HfZrCS [P6_3mc, no. 186] | LDA | density of states within about 0.4 eV of the Fermi level: 0.222 states/eV per atom
FrSrF3 [Pm-3m], neutral Sr vacancy, 35-atom cell, from the pure elements | HSE06 (remark: doubtful: it includes the strain energy of another functional's geometry) | formation energy: 15.4 eV
(110)-oriented Mn5FeCo4 surface [P4/mmm, no. 123], 7.9 Å thick | r2SCAN | density of states within about 0.2 eV of the Fermi level: 0.646 states/eV per atom | spin polarisation near the Fermi level: 21.69 % | largest spin moment on one atom: 3.737 μB
stannite Cu2ZnSnSe4, Sb_Se center, on 1 of 16 sublattice sites | HSE06 (remark: doubtful: it includes the strain energy of another functional's geometry) | substitution energy: 1.7 eV
PtSe2 [R-3m], sheet, 5 layers | r2SCAN+rVV10 | cleavage energy: 0.4 J/m²
ordered InTe0.25Se0.5S0.25 [Pm, no. 6] | r2SCAN+D3(BJ) | volume: 31 Å³ per atom
Ba2Pt6GaGe [R-3m, no. 166], K_Ba center, on 1 of 6 sublattice sites | r2SCAN | density of states within about 0.4 eV of the Fermi level: 0.346 states/eV per atom
CsTiTe2 [C2/c], neutral Ti vacancy, 32-atom cell | HSE06 | calculated widest gap near the Fermi level: 1.388 eV | calculated gap between filled and empty levels: 1.388 eV | net spin moment of the cell: 4 μB | largest spin moment on one atom: 0.950 μB
(010)-oriented Y6Bi5Te surface [C2/m, no. 12], 19.8 Å thick | SevenNet-0 (machine-learned potential) | surface energy: 0.7 J/m²
VOF [Pnma, no. 62] | LDA | net magnetic moment: 0.7 μB per atom
ScIn [P4/mmm, no. 123], Zr_Sc center, on 1 of 16 sublattice sites | r2SCAN | density of states within about 0.4 eV of the Fermi level: 0.797 states/eV per atom
RuIr3 [P-6m2], Pd substituting for Ir (next to 12 Ir), 1 in 27 | r2SCAN | substitution energy: 0.3 eV
(110)-oriented K2MnHgCl6 surface [P-1, no. 2], 3.6 Å thick | r2SCAN+rVV10 (remark: not the ground state) | net magnetic moment: 0.5 μB per atom
(110)-oriented ordered Hf0.5Ti0.5Ge2 surface [C2/m, no. 12], 5.9 Å thick | PBEsol | density of states within about 0.2 eV of the Fermi level: 0.501 states/eV per atom
Cu6MoO8 [Pm-3, no. 200], He_i^{0} center, supercell size: 30 atoms | r2SCAN | density of states within about 0.4 eV of the Fermi level: 0.388 states/eV per atom | spin polarisation near the Fermi level: 8.86 % | net spin moment of the cell: 10.37 μB | largest spin moment on one atom: 1.394 μB
(101)-oriented BaInAlTe4 surface [P4/nbm, no. 125], 8.1 Å thick | HISS+SOC | electron affinity: 3.7 eV
Ti4MnSe8 [F-43m], (001) surface, 15.5 Å film | PBEsol | calculated band gap: 0.0 eV
(0001)-oriented 9R Li surface [R-3m, no. 166], 5.0 Å thick | vdW-DF | work function: 2.9 eV [measured: Li (bcc, Im-3m): work function 2.93 eV (298 K)]
double perovskite Ba2ScSbO6, Bi_Sb center, on 1 of 4 sublattice sites | WC (remark: doubtful: it includes the strain energy of another functional's geometry) | substitution energy: 2.6 eV
Mg2Zn2Se3Te [Cm] | HSE06 | formation energy: -1.0 eV per atom
ordered CuAlTe0.75Se0.25S [P1, no. 1] | r2SCAN | formation energy: -0.7 eV per atom
(010)-oriented PbCd2SeTe2 surface [Cm, no. 8], 4.5 Å thick | r2SCAN | surface energy: 0.2 J/m²
Sr2Au2PAs [P-6m2], neutral Au-on-As antisite, 24-atom cell, from the pure elements | r2SCAN | formation energy: 1.3 eV
VP4 [C2/m], (001) surface, 9.8 Å film | PBEsol+DMFT | largest lasting moment of a d shell in the paramagnet: 0.277 μB | largest instantaneous moment of a d shell: 1.876 μB | mass enhancement of the quasiparticles: 1.203